First-principles data

vdW-DF3-opt1 run on Cu4ZnLa (space group F-43m, No. 216) finished: density of states within about 0.2 eV of the Fermi level = 0.485 states/eV per atom